Calculated properties

formula  symmetry  system  theory  remark  result
bilayer of a-Hf0.5Zr0.5O2 on top of a-SiO2  -  Si atom (bonded to 3 O at 1.60 to 1.65 Å and 1 Si at 2.58 Å; 1.4 Å from the defect's centre; 3.4 Å into the amorphous SiO2 from the interface) at an O vacancy (charge 0; 3.1 Å into the amorphous SiO2 from the interface) in a stack  r2SCAN ΔSCF on HSE06 geometries  atoms' shifts narrowly missed their lab check; one small model of the interface; the frozen core made Si's shifts 12% too large in test molecules  defect-induced shift in the Si 2p binding energy of the same atom -0.64 eV
otherwise H-terminated Si(111)  -  band of the Si-H stretch of SiH bonded to three Si (2 modes per cell) at the reacting site after the step B2H6(g) → BH3* + BH3(g) (at two neighbouring top atoms (bare Si and bare Si)), cell covering 1.2 square nanometres  r2SCAN+rVV10  the product may have lower forms  mean bond length ⟨r⟩ of the stretching bonds 1.490 Å; interatomic force constant along the bond axis, from the Cartesian Hessian 16.3 eV/Å²
isolated Ti adatom on Pt(111) under 3% biaxial tensile strain  -  -  PBEsol  the same calculation in r2SCAN+rVV10 missed its lab check on metal adatoms  adatom adsorption energy, E_ads = E(slab+atom) − E(slab) − E(atom) -7.712 eV
a shorted capacitor of polar (Pca21) Hf0.5Zr0.5O2 (001) between N-ended TiN(111) electrodes  -  8 cation planes thick, ordered alloy, rock-salt TiN strained to fit the film, abrupt single-domain model, polarization counted from cubic fluorite, at the interface that the polarization points toward  r2SCAN+rVV10  not checked against measurements; an electrode reconstructed; the film reconstructed here  N_contacts/A for O(film)–Ti(electrode) 1.3 per nm²; shortest O(film)–Ti(electrode) distance 2.00 Å; average length of interfacial contacts between O atoms of the film and Ti atoms of the electrode 2.00 Å; N_contacts/A for Hf(film)–N(electrode) 6.3 per nm²; shortest Hf(film)–N(electrode) distance 2.26 Å; average length of interfacial contacts between Hf atoms of the film and N atoms of the electrode 2.56 Å
hydroxylated wz-ZnO(0001) with 5.6 bridging OH per nm²  -  reaction O-H* + O-Zn(OH)* → (O)2Zn* + H2O (condensation; following O-H* + ZnMe2 → O-ZnMe* + CH4 and then O-ZnMe* + H2O → O-Zn(OH)* + CH4; the grafted Zn is bonded to one O and one OH of the surface), cell cross-section 1.08 nm² parallel to the surface  r2SCAN+rVV10  may be largely strain; the polar slab has an unscreened field  length of the newly formed Zn-O bond in the product 1.92 Å
a Ge dangling bond (backed by two Si and one Ge) near the interface of SiO2 on relaxed Si0.5Ge0.5(001)  -  0.9 Å into the Si0.5Ge0.5 from interface 1, total charge 0, reaction: Ge-H + H2O → Ge-OH + H2  RPBE  one path at one site in one model; not checked against measurements  initial state (IS) energy with the noninteracting neutral passivated defect and H2O gas molecule as the reference 0.20 eV; transition state (TS) energy with the non-interacting neutral passivated defect and H2O gas molecule as the reference 2.34 eV; product-state energy referenced to the isolated neutral passivated defect and gaseous H2O 1.50 eV
anatase TiO2 supercell of 16 formula units with 1 La substituting for Ti and 1 Cl for O  -  lowest-energy configuration found, zero stress, space group P1  HSE06 on r2SCAN+rVV10 geometries  not checked against measurements  computed E_gap 3.76 eV
reaction of SiH(SiH3)(OH)-SiH3 with H2O2/NH3 in water (Si-Si bond oxidation, silicon cluster model)  -  1 mol dm⁻³ preassociated etchant, 3 further water molecules treated explicitly, oxidation in more than one elementary step  ωB97M-V/SMD//B3LYP-D4  this method missed its lab check  ΔG‡ at 25 °C (maximum rise in G from the reactants or any prior minimum) 48.5 kJ/mol; log10 of the Eyring rate constant per bond (s⁻¹) at 25 °C and 1 M preassociated etchant 4.3
V2N (divanadium nitride)  P-31m  titanium impurity atoms dissolved, chemical-potential range limited by precipitation of the pure elements or by vacancies forming spontaneously, without other compounds as competing phases  RPBE on r2SCAN geometries  the same calculation in r2SCAN missed its lab check; this route is in doubt  equilibrium activation energy Q for diffusion via V vacancies in the V-rich limit, measured from its lowest-energy site 4.93 eV; equilibrium activation energy for diffusion by the V vacancy mechanism, relative to its most stable site (N-rich limit) 3.66 eV
bare hexagonal La2O3(0001)  -  band of the Hf-O stretch of O bonded to Hf and two La (one mode per cell) at the reacting site after the step HfCl4 → HfCl3* + Cl*, 1.2 nm² cell  r2SCAN+rVV10  other bonds also changed, which the equation doesn't show; the product may have lower forms  mean bond length ⟨r⟩ of the stretching bonds 1.911 Å; interatomic force constant along the bond axis, from the Cartesian Hessian 22.6 eV/Å²; participation of the named motion in the band 79 %
a-SiO2 surface at a coverage of 4.1 OH/nm²  -  band of the Si-O stretch of O bonded to Hf and Si (mixed with the antisymmetric Hf-O stretch of O bonded to Hf and Si; Si-O stretch of OH bonded to Si; the lower in wavenumber of 2 such; one mode per cell) at the reacting site after the step O-H* + O-HfI3* → (O)2HfI2* + HI (earlier: HfI4 binds at O-H and loses I as HI), cell covering 1.5 square nanometres  rev-vdW-DF2  such values missed their lab check in r2SCAN+rVV10; one small patch, and a learned potential made the glass; the product may have lower forms  harmonic vibrational frequency 950 cm^-1
amorphous In-Ga-Zn-O (In:Ga:Zn = 1:1:2)  -  Zn atom (bonded to 4 O; 3.24 Å from the defect) at an O vacancy with one H 2.1 Å away (charge -1; as H on metal; the missing O was bonded to 2 Ga and 1 Zn; the metals nearest to the vacant site are Ga at 1.4 Å, Ga at 1.4 Å, Zn at 2.1 Å, In at 3.1 Å and Zn at 3.1 Å)  r²SCAN  such values missed their lab check; a learned potential made the glass; metals trap two of the electrons, and in HSE06 such forms are almost never as stable as charge +1  nuclear quadrupole coupling constant C_Q of ⁶⁷Zn -16.6 MHz; asymmetry η_Q of the quadrupole coupling tensor 0.83
hydroxylated α-Al2O3(0001) surface with 15.3 bridging OH groups per nm²  -  band of the bend of OH bonded to two Al (mixed with the bend of OH bonded to two Al and Mo; the 4th highest in wavenumber of 7 such; one mode per cell) at the reacting site before the step O-H* + (O)2MoF4* → (O)3MoF3* + HF (earlier: MoF6 binds at O-H and loses F as HF, then the grafted group loses F as HF to another O-H), cell covering 1.4 square nanometres  PBEsol  not checked against measurements; rough, from few k-points  integrated IR absorption intensity per cell, summed over both in-plane polarisations 24 km/mol
Mn substituting for Ti at the coincidence interface of C54 TiSi2(001) with Ta-terminated WC-type TaN(0001)  -  one solute atom per 1.38 nm², matched at 7:19 surface cells, rotated by 4.2°, TaN strained by -1.2% and -1.8%, with a the shortest axis and c the longest  RPBE  the same calculation in r2SCAN missed its lab check; an idealized interface, with no sites tried inside the TaN; the conductor would break within itself first  effect of solute on work of separation, per solute atom, Rice-Wang (positive = cohesion-enhancing, negative = embrittling), TiSi2-side fracture surface carrying the solute -0.29 eV
gas-phase abstraction Pt(CH3)2(cod) + NH2 → Pt(CH2)(CH3)(cod) + NH3  -  cod: 1,5-cyclooctadiene  ωB97M-V//ωB97X-D3(BJ)  this method missed its lab check on activation energies  Δ‡H at 298 K (doublet PES, referenced to separated reactants) 18.6 kJ/mol
AlI3 on the Al-terminated (110) surface of Al3Ti precovered with 15.0 F/nm²  -  1.4 nm² of surface per periodic cell  optB88-vdW//rev-vdW-DF2  the same calculation in rev-vdW-DF2 missed its lab check on clean surfaces; the surface itself rearranges; it may split as it lands; the layer has a lower arrangement that the search missed; may include a further rebuilding of the surface  adsorption energy ΔE_ads (exothermic negative) -1.30 eV
gaseous InMe(dmae)  -  name: (2-dimethylaminoethoxo)(methyl)indium  G0W0@ωB97X-D3(BJ)//ωB97X-D3(BJ)  not checked against measurements  IE of occupied level 7, numbered from the top with degenerate levels merged 11.1 eV; IE of occupied level 8, numbered from the top with degenerate levels merged 11.5 eV; IE of occupied level 9, numbered from the top with degenerate levels merged 12.9 eV; IE of occupied level 10, numbered from the top with degenerate levels merged 13.2 eV; IE of occupied level 11, numbered from the top with degenerate levels merged 13.4 eV; IE of occupied level 12, numbered from the top with degenerate levels merged 13.5 eV
Hf2Si2O5N2 (amorphous)  -  reaction Si-O + HCl → Si-Cl + H-O of one molecule with one Si-O bond, in the pre-reaction complex at one 1.61 Å bond selected for its low-energy transition state, attacked Si coordinated to 3 O and 1 N, leaving O to 2 Si at 176° to that bond  r2SCAN+rVV10  a learned potential made the glass  q_Bader(attacked Si) 3.22 e; Bader charge q(O) of the leaving atom -1.64 e; net Bader charge on the reacting molecule's Cl -0.36 e; net Bader charge on the transferring H 0.37 e
MoOF4 + H2O2 → MoO(OOH)F3 + HF (gas-phase protonolysis)  -  -  ωB97X-D3(BJ)  -  entropy of the singlet transition state relative to the separated reactants at 298 K and 1 bar -158.4 J/(mol K); zero-point energy of the singlet transition state relative to the separated reactants -3.8 kJ/mol
the reaction Al(N(CH3)2)2(EtCp)* → Al(N(CH3)2)(EtCp)* + N(CH3)2* on Al-terminated RuAl(100)  -  -  RPBE//rev-vdW-DF2  an adsorbate's ring lies on the surface, and has nearly left its metal  intrinsic activation energy of the surface step, from the adsorbed reactant 0.68 eV
H adatom on Rh(111) with 2.5 MeCp per nm² preadsorbed  -  1.57 nm² of surface per periodic cell  rev-vdW-DF2  -  q_Bader(ads) -0.18 e; adsorption-induced work function change 0.01 eV; highest harmonic wavenumber of the adsorbate 1161 cm^-1
amorphous In-Ga-Zn-O (In:Ga:Zn = 2:1:3)  -  O atom (bonded to 1 In, 1 Ga and 2 Zn; 2.24 Å from the defect) at interstitial H (charge -1; as H on metal; nearest metals Zn at 1.6 Å, In at 1.9 Å, Zn at 2.4 Å, Zn at 2.5 Å and Ga at 2.9 Å)  r²SCAN  such values missed their lab check; a learned potential made the glass; usually not the lowest form at this charge  nuclear quadrupole coupling constant C_Q of ¹⁷O 1.37 MHz; asymmetry η_Q of the quadrupole coupling tensor 0.80
interstitial H near the interface of Al2O3 on Ge(001)  -  0.7 Å into the amorphous Al2O3 from interface 1, the upper (001) face of Ge against Al2O3, bonded to 1 O at charge +1, bonded to 1 O at charge -1  r²SCAN  one site in one model; one charge is only metastable; includes a wider rearrangement of the stack; the H stays a proton, with its electrons on the stack's own atoms; its depth differs with its charge; the same calculation in HSE06 missed its lab check  +1/0 CTL with respect to the VBM of Ge 1.60 eV; 0/-1 CTL with respect to the VBM of Ge -1.24 eV
amorphous In-Ga-Zn-O (In:Ga:Zn = 3:1:1)  -  11 O atoms (those within 4 Å of the defect) at an O vacancy (charge +2; the missing O was bonded to 3 In; nearest metals In at 2.4 Å, In at 2.5 Å, In at 3.0 Å, Zn at 3.1 Å and In at 3.2 Å)  r²SCAN  not checked against measurements; a learned potential made the glass; without the cell's charged background, about 0.2 eV higher per unit of positive charge  initial-state ⟨E_B(defect) − E_B(no defect)⟩ for the O 1s level of the same atoms 0.16 eV
Si2Cl6* → SiCl2SiCl3* + Cl* over Si-terminated TaSi2(10-12) in the presence of 6.5 CH3O per nm²  -  1.53 nm² of surface per periodic cell  harmonic transition-state theory on RPBE//rev-vdW-DF2  the surface itself rearranges; the barrier may be too low, as DFT didn't follow the whole path; may be too fast, as any rise to the separated fragments isn't counted  log10(reaction probability per collision from the gas) at 300 °C, site blocking by the layer ignored -22.5
gaseous SOF4  -  name: thionyl tetrafluoride  binary-encounter-Bethe (BEB) theory on Hartree-Fock orbitals with an ωB97M-V threshold  this method missed its lab check  maximum total ionisation cross section by electron impact 6.99 Å²
otherwise clean AlN(10-10)  -  reaction H* + H* → H2(g) (recombinative desorption) at two top atoms that face each other across a trough (Al-H and N-H), 1.23 nm² cell  transition-state theory on rev-vdW-DF2//r2SCAN+rVV10  r2SCAN+rVV10 missed its lab check on barriers; the products lie above the transition state  log10 of the rate constant in s⁻¹ at 1100 °C 9.3; log10 of the rate constant in s⁻¹ at 1350 °C 9.9; log10 of the rate constant in s⁻¹ at 1600 °C 10.3
(111) facet of BaF2  -  reaction Ba(py)* + pyridine(g) → Ba(py)2* (py = pyridine) at a top Ba atom (originally bonded to 7 F), simulation cell with a 1.48 nm² cross-section parallel to the surface  r2SCAN+rVV10  not checked against measurements; a state may be metastable  reaction energy for uptake of the ligand -0.52 eV
amorphous In-Ga-Zn oxide (In:Ga:Zn = 2:1:2)  -  defect-free, quenched sample 6  HSE06 ΔSCF on r2SCAN geometries  such values missed their lab check; a learned potential made the glass  mean O 1s − In 3d core-level binding energy difference minus that of crystalline In2O3 0.02 eV; change in the average O 1s − Ga 2p binding energy difference relative to crystalline β-Ga2O3 -0.36 eV; mean O 1s − Zn 2p core-level binding energy difference minus that of crystalline ZnO -0.28 eV
uncovered MgO (100) crystal face  -  etch step SOCl2(g) → Cl (on 1 Mg) + SOCl (on 2 Mg and 1 O), with the surface's Mg-O parted (SOCl2 breaking its S-Cl bond), computational cell spanning 1.41 nm² in the surface plane  rev-vdW-DF2//r2SCAN+rVV10  not checked against measurements; a lower path may exist  reaction barrier measured from the adsorbed initial state 0.70 eV; E(TS) − E(separated reactants) 0.03 eV; energy barrier for the reverse reaction 1.19 eV; overall activation energy (maximum energy increase from any state to any subsequent state) 0.70 eV
amorphous In-Ga-Zn-O (In:Ga:Zn = 1:3:6)  -  In atom (bonded to 6 O; 2.99 Å from the defect) at interstitial H (charge +1; as a hydroxyl; nearest metals Zn at 2.3 Å, Zn at 2.4 Å, Zn at 2.5 Å, Zn at 2.6 Å and In at 2.8 Å)  r²SCAN  not checked against measurements; a learned potential made the glass; includes a lasting rearrangement of the glass; without the cell's charged background, about 0.2 eV higher per unit of positive charge; with the core hole its sign may differ  ΔE_B(In 1s, initial state) with respect to the pristine-film In average -0.49 eV; change in the atom's initial-state In 1s binding energy on introducing the defect -0.51 eV
antipolar orthorhombic (Pbca) Hf0.5Zr0.5O2 with Ga on 12.5% of the cation sites and compensating vacancies on 3.12% of the O sites  -  clamped to the polar phase's (111) plane at -2% biaxial strain, in its own lowest orientation, one quasi-random Hf14Zr14Ga4O62 cell  r²SCAN  not checked against measurements  shortest axis of the pseudocubic unit cell 4.988 Å; intermediate edge length of the pseudocubic cell 5.033 Å; longest edge of the pseudocubic cell 5.203 Å